DFT results

HfO$_{2}$ (amorphous, bare surface), Hf atom (in Cl3Hf; bonded to 3 Cl, and to 2 O of the surface) of reacted HfCl4 (split into Cl3Hf (on Hf and O) and Cl (on Hf)), adsorbate coverage of 0.84 per nm² / PBEsol ΔSCF on r²SCAN+rVV10 geometries (remark: its lab check passed, but had no case like this; one small patch, and a learned potential made the glass; its calibration, in a metal, may not carry over; other products may be lower; less sure for a transition metal in a compound) / core-level Hf 4f7/2 binding energy (from the vacuum level of the adsorbate-free surface, calibrated to one measured line): 21.96 eV